First-principles data

formula	symmetry	case	theory	remark	result
monoclinic TaNbNi2Al4	Cm	Ta-site W (W_Ta), 1 in 4	GAM	doubtful: it includes the strain energy of another functional's geometry	substitution energy 0.76 eV
tetragonal AgGa2Se4	P-42m	Ag-site Mn (Mn_Ag), 1 in 4	PET-OMat-S (machine-learned potential)	-	substitution energy -0.99 eV
monoclinic La6SbTe3S2	C2/m	-	r²SCAN+SOC	doubtful: it includes the strain energy of another functional's geometry	ΔH_f -1.98 eV/atom
orthorhombic BiAsSe	Pnma	As-site Sn (Sn_As), 1 in 8	r2SCAN meta-GGA	-	density of electronic states g(E) within roughly 0.4 eV on either side of the Fermi level 0.166 states/eV per atom
trigonal Zn3S2Te	P3m1	(11-20)-oriented surface, 4.0 Å film	HISS	-	EA 2.69 eV
tetragonal Y5NiAu4	P4/mmm	(110)-oriented surface, 5.0 Å film	r²SCAN+rVV10	doubtful: it includes the strain energy of another functional's geometry	E_surf 1.22 J/m^2
hexagonal BaSr	P63/mmc	neutral Sr-on-Ba antisite defect (Sr_Ba), 36-atom cell, Ba-rich	DFT (PBEsol)	-	formation energy 0.00 eV
Cr	Pm-3n	Y substituting for Cr (12-fold site), 1 in 32	r2SCAN meta-GGA	-	density of electronic states g(E) within roughly 0.4 eV on either side of the Fermi level 0.873 states/eV per atom
AuCu4	Immm	neutral Cu vacancy (next to 1 Au and 11 Cu), 35-atom cell	HSE06 hybrid DFT	-	density of electronic states g(E) within roughly 0.4 eV on either side of the Fermi level 0.230 states/eV per atom
In3BAs2Sb2	Cm	-	MACE-MPA-0+D3(BJ) (machine-learned potential)	without LO-TO splitting	highest optical phonon frequency at Γ 469 cm⁻¹
rhombohedral YZrN2	R-3m	(11-20)-oriented surface, 13.2 Å film	DFT-LDA	-	density of electronic states g(E) within roughly 0.2 eV on either side of the Fermi level 0.277 states/eV per atom
trigonal TiNb2Ru3	P-3m1	(10-10)-oriented surface, 3.8 Å film	DFT (PBEsol)	doubtful	density of electronic states g(E) within roughly 0.2 eV on either side of the Fermi level 0.910 states/eV per atom
Sr2SbBr	-	thin film exposing the (001) face, about 10 Å thick ({100} on the underlying cubic axes), with Bi for the outermost Sb	DFT (PBEsol)	-	average nearest-neighbor distance ⟨d_NN⟩ 3.228 Å; thickness between the outermost atoms 7.261 Å; distance from a substituent to the closest unsubstituted atom of the slab 3.254 Å
CaMg8Al4	C2/m	neutral Ca-on-Al antisite, 26-atom cell	r²SCAN-L	-	density of electronic states g(E) within roughly 0.4 eV on either side of the Fermi level 0.414 states/eV per atom
RbNiC2N2Cl	I4/mmm	neutral C-on-Cl antisite, 28-atom cell, from the pure elements	r²SCAN+rVV10	-	formation energy 8.32 eV
WNiAl2	Fm-3m	-	WC	-	density of electronic states g(E) within roughly 0.4 eV on either side of the Fermi level 0.850 states/eV per atom
monoclinic Ca2ZnNSb	P21/m	-	HSE06 hybrid DFT	-	average distance from Ca to the nearest atom 2.429 Å
monoclinic Ag2HgGeSe2Te2	C2	Ag-site Ni (Ni_Ag), 1 in 8	r²SCAN+rVV10	doubtful: the moment doesn't fit the electron count, so bands are partly filled on this k-mesh	net magnetic moment of the simulation cell (spin only) 1.31 Bohr magnetons; maximum local spin moment 0.993 Bohr magnetons
Hf5In	P-62m	(10-10) surface, 9.4 Å film	DFT (PBEsol)	-	WF 3.38 eV
MgSc4RuGa2	R-3m	neutral Ga-on-Ru antisite, 32-atom cell	r²SCAN+rVV10	-	density of electronic states g(E) within roughly 0.4 eV on either side of the Fermi level 0.398 states/eV per atom
Pt4Pd7Ni	P-3m1	Co substituting for Pd (site 3 of 4), 14.3% Co	WC	doubtful: the run may have ended in a false, metastable or unconverged electronic or spin state	density of electronic states g(E) within roughly 0.4 eV on either side of the Fermi level 1.795 states/eV per atom; net magnetic moment of the simulation cell (spin only) 0.000 Bohr magnetons; maximum local spin moment 0.000 Bohr magnetons
monoclinic Li2CuO2	C2/m	O-site N (N_O), 1 in 12	r²SCAN+D4	-	net magnetic moment of the simulation cell (spin only) 5 Bohr magnetons; maximum local spin moment 0.641 Bohr magnetons
tetragonal Hg2SiS4	I-42m	-	PET-OMat-S (machine-learned potential)	without LO-TO splitting	highest optical phonon frequency at Γ 496 cm⁻¹
rhombohedral LaAu4AgGa2	R-3m	-	HSEsol	-	density of electronic states g(E) within roughly 0.2 eV on either side of the Fermi level 0.296 states/eV per atom